alpha-quartz SiO2 (space group P3_221, trigonal), Vac_{Si}–H_{i} pair, total magnetic moment 2 μB for q = +1 and 1 μB for q = 0 | HSE06 (remark: from an extrapolated curve; such values missed their lab check) | Franck–Condon relaxation energy in charge state +1 after a vertical transition from charge state 0 2.58 eV